DFT results

Formula & System & Functional & Remark & Result \\
\hline
Si(100)-(2×1):F with one F per dimer atom & etch step Cl2(g) → Cl (on a further Si) + Cl (on a further Si), with the surface's Si-Si parted (the first reaction of Cl2 near the Si-Si back bond of (*Si)SiF3; once the site has reacted with 2 F2), 1.18 nm² cell & RPBE//r2SCAN+rVV10 & r2SCAN+rVV10 missed its lab check on barriers; a lower path may exist; another bond may react more easily & barrier height ΔE‡ above the adsorbed pre-reaction complex 0.64 eV; transition-state energy relative to the separated reactants 0.85 eV; back-reaction barrier 3.25 eV; effective barrier (largest energy rise from an earlier to a later state along the pathway) 0.85 eV \\
amorphous Si3N4 with 4.3 NH2 and 4.3 NH per nm² & reaction N-H* + Hf(NEtMe)4 → N-Hf(NEtMe)3* + HNEtMe (Hf(NEtMe)4 = tetrakis(ethylmethylamido)hafnium) at a full inhibitor layer of butanal (bound by butanal → C4H8O*; 0.9 per nm²), 1.16 nm² cell & HSE06-D3(BJ)//r2SCAN+rVV10 & not checked against measurements; crowded by its periodic images; its edge-sharing tetrahedra may be unusually reactive; one patch of a glass that a learned potential made; the slab has a lower form & barrier height measured from the adsorbed state 0.64 eV \\
α-cristobalite SiO₂(101) with single silanols (one OH per surface Si) at 4.9 per nm² & reaction O-H* + SiMe3(OMe) → O-SiMe3* + MeOH (first ligand exchange), 1.63 nm² cell & r2SCAN+rVV10 & this method missed its lab check on barriers & ΔE‡ (from the adsorbed state) 1.30 eV; transition-state energy relative to the separated reactants 0.47 eV; energy barrier of the reverse surface reaction, from adsorbed products 1.74 eV \\
clean (001) surface of germanium with 2×1 periodicity & reaction SiH4(g) → SiH3* + H* (dissociative adsorption; SiH3 goes to the Ge atom and H to the Ga atom) at the two atoms of one dimer (bare Ge and bare Ga), 2.56 nm² cell & rev-vdW-DF2//r2SCAN+rVV10 & r2SCAN+rVV10 missed its lab check on barriers & ΔE‡ (from the adsorbed state) 0.80 eV; transition-state energy relative to the separated reactants 0.55 eV; reverse barrier height E_b,rev 1.25 eV; overall reaction barrier, maximum energy rise from any state to a subsequent state 0.80 eV \\
clean Cu(111) & reaction C4H10O3P* + H2O → BuPO3H2 + OH* at a full inhibitor layer of butylphosphonic acid (bound by BuPO3H2 → PC4H10O3* + ½ H2; 5.4 per nm²), 1.48 nm² cell & rev-vdW-DF2//r2SCAN+rVV10 & r2SCAN+rVV10 missed its lab check on layers' densities and losses; includes a rearrangement of the surface; other bonds change too & barrier height measured from the adsorbed state 0.67 eV \\
TiN (100), bare & reaction pyridine → C5H4N* + H* (by C-H scission, with the H going to the surface's N), 1.16 nm² cell & rev-vdW-DF2//r2SCAN+rVV10 & r2SCAN+rVV10 missed its lab check on barriers; its electronic state is in doubt & barrier height measured from the adsorbed state 1.13 eV; transition-state energy relative to the separated reactants 0.19 eV \\
Al₂O₃ (amorphous) & reaction Al-O + HF → Al-F + H-O of one molecule with one Al-O bond, at one 1.88 Å bond picked for a low transition state, with the attacked Al bonded to 5 O, and the leaving O to 3 Al at angles of 94° and 131° to the bond & rev-vdW-DF2 on r2SCAN+rVV10 geometries & barely checked against measurements; a learned potential made the glass; other bonds change too; probably about 0.2 eV too low, to judge by coupled cluster on molecules; the search is unsure in glasses with a metal; includes the molecule's move from another atom, where it may react more easily; next to no barrier is left with zero-point energy & activation energy relative to the molecule's lowest-energy state next to the bond 0.07 eV \\
hydroxylated monoclinic ZrO₂(-111) with 4.5 bridging OH/nm² & reaction O-H* + TiCl4 → O-TiCl3* + HCl (first ligand exchange), 1.33 nm² cell & RPBE//r2SCAN+rVV10 & r2SCAN+rVV10 missed its lab check on barriers & ΔE‡ (from the adsorbed state) 0.46 eV; transition-state energy relative to the separated reactants -0.29 eV; energy barrier of the reverse surface reaction, from adsorbed products 0.45 eV; energetic span δE, max(E_j − E_i) with state j after state i, desorption included 0.46 eV \\
H-terminated Si₀.₅Ge₀.₅(100)-(2×1) surface with one H per dimer atom & etch step (*Ge)(*GeH)(*Si)SiH + HF(g) + HF(g) → (*Ge)(*GeH)(*Si)SiF + HF(g) + H2(g) (HF replacing H, with a second HF as the proton's relay), at a site where one Si atom starts bonded to H at 1.49, Si at 2.36, Ge at 2.40, Ge at 2.45 Å, 1.22 nm² cell & HSE06-D3(BJ)//r2SCAN+rVV10 & r2SCAN+rVV10 missed its lab check on barriers; one random arrangement of the alloy & barrier height measured from the adsorbed state 1.30 eV; transition-state energy relative to the separated reactants 0.82 eV; transition-state energy relative to the adsorbed products 2.07 eV \\
clean (10-10)-oriented GaN surface & reaction B(C2H5)3(g) → B(C2H5)2* + C2H5* (dissociative adsorption; B(C2H5)2 goes to the N atom and C2H5 to the Ga atom) at two top atoms that surface each other across a trough (bare Ga and bare N), 1.32 nm² cell & ωB97M-V//r2SCAN+rVV10 & r2SCAN+rVV10 missed its lab check on barriers & ΔE‡ (from the adsorbed state) 0.50 eV; transition-state energy relative to the separated reactants -1.18 eV; reverse barrier height E_b,rev 0.85 eV; overall reaction barrier, maximum energy rise from any state to a subsequent state 0.50 eV \\
bare Mo(110) & reaction Hf(OtBu)4 → Hf(OtBu)3* + OtBu* (Hf(OtBu)4 = tetrakis(tert-butoxo)hafnium), 1.54 nm² cell & RPBE//r2SCAN+rVV10 & r2SCAN+rVV10 missed its lab check on barriers & barrier height measured from the adsorbed state 0.15 eV; transition-state energy relative to the separated reactants 1.89 eV \\
Ge(110) covered by 1 ML H (one per top Ge atom) & etch step (*Ge)GeF3 + HF(g) + NH3(g) → *GeH + GeF4(g) + NH3(g) (HF breaking the last Ge-Ge back bond, with NH3 as the proton's relay; once the site has reacted with 2 HF), 1.36 nm² cell & ωB97M-V//r2SCAN+rVV10 & r2SCAN+rVV10 missed its lab check on barriers; a higher saddle may lie on the way; a lower path may exist; the saddle covers only a later part of the step & barrier height measured from the adsorbed state 0.92 eV; transition-state energy relative to the separated reactants -0.03 eV \\
clean W(110) & reaction SiMe3* → SiMe2* + Me* (further dissociation; following SiMe3(NMe2) → SiMe3* + NMe2*; the grafted Si is bonded to three W of the surface), 1.13 nm² cell & rev-vdW-DF2//r2SCAN+rVV10 & not checked against measurements & activation energy E_a 0.46 eV; reverse barrier height E_b,rev 0.41 eV \\
a-HfO₂ (6.7 OH/nm²) & reaction C3H9OSi* + H2O → C3H10OSi + OH* at a full inhibitor layer of (diethylamino)trimethylsilane (bound by SiMe3(NEt2) + H* → SiC3H9* + C4H11N; 2.5 per nm²), 1.19 nm² cell & HSE06-D3(BJ)//r2SCAN+rVV10 & r2SCAN+rVV10 missed its lab check on layers' densities and losses; one patch of a glass that a learned potential made & barrier height measured from the adsorbed state 0.92 eV; transition-state energy relative to the separated reactants 0.14 eV; reaction energy with the products still adsorbed, referenced to the separated reactants 0.07 eV; net reaction energy with reactants and products at infinite separation 0.56 eV; energy of desorption of the volatile product 0.49 eV \\
clean Ru(0001) & reaction TiBr4 → TiBr3* + Br*, 1.01 nm² cell & optB88-vdW//r2SCAN+rVV10 & r2SCAN+rVV10 missed its lab check on barriers; a higher saddle may lie on the way; other bonds change too; the adsorbed molecule has a nearly broken bond & barrier height measured from the adsorbed state 0.05 eV \\